DFT results

formula  space group  case  theory  remark  result
ScPd₅I₂  I4/mmm, #139  two-dimensional (2D) nanosheet, number of layers: 1  PBE+D3(BJ)  -  energy of cleavage 0.62 J/m^2
delafossite CuRhO2  R-3m  Pb substituting for Rh, 1 in 7  LDA+U  doubtful  net spin magnetic moment per cell 0.283 Bohr magnetons; maximum atom-resolved spin moment 0.023 Bohr magnetons
L10 AuCu  -  -  GGA-PBE  -  average DOS within approximately ±0.2 eV of the Fermi level 0.315 states/eV per atom; average v_F 11.12 10⁵ m/s
L12 CuPd₃  -  -  GGA-PBE  -  calculated band-gap energy 0.00 eV